Computed values

r2SCAN run on Ru (space group P63/mmc), substitutional-interstitial Ti-N pair (Ti on the Ru site), periodic simulation cell of 96 sites (remark: not checked against measurements; only an order of magnitude, with no vibrational entropy) finished: base-10 logarithm of the mass-action constant for pair formation at 100 °C (dilute solution, concentrations per host atom) = 13.4, base-10 logarithm of the mass-action constant for pair formation at 400 °C (dilute solution, concentrations per host atom) = 7.8
r2SCAN run on MgO(100) surface without adsorbates, one impact of a neutral 50 eV Ar atom, incident along the normal, aimed at a point 0.1 Å from the highest Mg atom, on a line that passes 0.10 Å from Mg at the top and 0.09 Å from O 2.1 Å below the top, slab at 0 K, at the moment of the greatest force on the projectile (remark: not checked against measurements; one trajectory, not a mean) finished: PE vs. resting slab + distant projectile = 21.69 eV
rev-vdW-DF2 run on the reaction Ir(EtCp)(chd)* + H* → Ir(chd)* + EtCpH* on Ir(211) precovered with 5.5 H per nm², 1.82 nm² cell, EtCpH: 1-ethylcyclopentadiene, chd: 1,3-cyclohexadiene finished: Ir-C bond length in the transition state (breaking bond) = 2.51 Å, carbon-hydrogen distance in the activated complex (bond being formed) = 1.47 Å, transition-state imaginary-mode wavenumber with immobile slab atoms, sign dropped = 783 cm^-1, q_Bader(ads) at the TS = 0.21 e, ZPE correction to Ea,fwd = -0.01 eV
optB88-vdW//rev-vdW-DF2 run on AlH2(N(CH3)3)(ads) → AlH(N(CH3)3)(ads) + H(ads) on Pt(111) (remark: this method puts whole depositions too far uphill; a pose with a barely broken bond is lower) finished: ΔEr (each adsorbed species calculated separately) = -3.28 eV